Simulation summary

| Compound | Symmetry | Case | experimental value | Theory | Result |
|---|---|---|---|---|---|
| MgHgSi2As4 | I-4 | - | - | r2SCAN | atomic volume 24 A^3/atom |
| strontium calcium tin oxide (SrCaSn2O6) | Pmn21 | - | - | r2SCAN | strongest IR peak position 615 cm⁻¹; highest infrared intensity among the vibrational modes 860 km/mol; total infrared intensity 7385 km/mol; max. polar LO freq. 741 cm⁻¹ |
| bismuth indium sulfide (BiInS) | C2/m | holes | - | HSE06 + SOC | (PF/τ)_max (300 K) 15 ×10¹⁰ W/(m K² s); (PF/τ)_max (600 K) 30 ×10¹⁰ W/(m K² s); (PF/τ)_max (900 K) 40 ×10¹⁰ W/(m K² s) |
| indium aluminum oxide (InAlO2) | R-3m | free carriers (electrons) | - | HSE06 + SOC | thermopower at 600 K for a doping level of 1e+18 cm⁻³ -23 uV/K; thermopower at 600 K for a doping level of 1e+19 cm⁻³ -346 uV/K; thermopower at 600 K for a doping level of 1e+20 cm⁻³ -192 uV/K; thermopower at 600 K for a doping level of 1e+21 cm⁻³ -72 uV/K |
| 2H-molybdenum disulfide | - | - | - | r2SCAN | m_h* (Fröhlich model) 0.75 m0; electron Fröhlich mass 0.66 m0 |
| Ba2CaSeO6 | Fm-3m | at 600 K | - | r2SCAN | median mean free path of heat-carrying phonons 21 nm; median v_g of heat-carrying phonons 2.9 km s⁻¹; κ-weighted median phonon relaxation time 5.7 ps |
| beta-copper(I) iodide | P63mc | - | CuI (phase not stated): static permittivity = 6.5 (4 K) | r²SCAN and r²SCAN+rVV10 | static ε_r 7 |
| TaRu3 | P-6m2 | at 600 K | - | r2SCAN | size of cubic forces relative to harmonic forces in per cent for classical thermal motion 21; Γ_4ph as a percentage of Γ_total for heat-carrying phonons 13; percent of lattice heat conduction due to interband phonon tunneling 2 |
| barium tin oxide (Ba3SnO4) | Pmn21 | free carriers (electrons) | - | r²SCAN + SOC | (S²σ/τ)_max at room temperature subject to abs(S) ≥ 100 μV/K 11 ×10¹⁰ W/(m K² s) |
| silver scandium tin sulfide (AgScSnS4) | Imma | at a temperature of 600 K | - | r2SCAN | phonon thermal conductivity (κ_ph) 1.2 W m-1 K-1; κ_lat without phonon-isotope scattering 1.2 W m-1 K-1; lattice contribution to the thermal conductivity with 100 nm grains 0.92 W m-1 K-1; lattice thermal diffusivity α_L 0.63 mm²/s; volumetric specific heat at constant volume 1.82 MJ/(m³ K); anharmonic phonon line width in % of frequency (heat-capacity-weighted average) 6.4 |
| Y3Ni2Ga7 | Cmmm | - | - | r2SCAN | EPC constant λ 0.49; partial λ of the lowest three phonon branches relative to λ_tot 23 %; SC transition temperature (Tc) 0.91 K; anisotropic T_c 1.1 K; Tc (McMillan) 1.0 K; Allen-Dynes superconducting critical temperature 1.0 K |
| MgGeN2 (magnesium germanium nitride) | I-42d | at a temperature of 300 K | - | r2SCAN | size of cubic forces relative to harmonic forces in per cent for classical thermal motion 14; Γ_4ph as a percentage of Γ_total for heat-carrying phonons 2; percent of lattice heat conduction due to interband phonon tunneling 1 |